## BaAg2InGa in Imm2, No. 44
r2SCAN results
magnitude of the In quadrupole coupling constant: 103 MHz
highest pure quadrupole resonance frequency of indium: 16.8 MHz
principal EFG component V_zz at the Ga site: -2.67 ×10²¹ V/m²
electric field gradient asymmetry η at the gallium nucleus: 0.25
magnitude of the Ga quadrupole coupling constant: 11.0 MHz
highest pure quadrupole resonance frequency of gallium: 5.57 MHz

## Nb2Pd8As in Immm
r2SCAN results
volume: 15.8 Å3/atom

## ZrTi4Rh in C2/m, No. 12
r2SCAN results
ρ × λ (worst axis): 28.4 ×10⁻¹⁶ Ω m²

## CaYSc2Se4 in P2/m
r2SCAN results
computed E_gap: 0.00 eV